* Ti6VMoC6N2 (Pm): r2SCAN+SOC (remark: doubtful: it includes the strain energy of another functional's geometry) enthalpy of mixing ΔH_mix from the R3m end members Ti3MoC3N and Ti3VC3N -0.528 meV atom⁻¹